In the lab, KFeCl3 (Pnma) shows an ordered moment of 4.1 μB (for Fe, 4.2 K, neutron diffraction). KFeCl3 (potassium iron chloride) (C2/m) was studied in HSE06, where its max. abs. magnetic moment per Fe atom (within atomic spheres) equals 3.49 Bohr magnetons. Nb9WO25 (niobium tungsten oxide) (C2) was studied in HSE06, where its max. abs. magnetic moment per Nb atom (within atomic spheres) equals 0.17 Bohr magnetons. Within HSE06, Bi2ZnCrO6 (bismuth zinc chromium oxide) (Cm) is found to have a max. abs. magnetic moment per Cr atom (within atomic spheres) of 1.60 Bohr magnetons. Within HSE06, ScCo2CP (Cmcm) is found to have a max. abs. magnetic moment per Co atom (within atomic spheres) of 0.74 Bohr magnetons.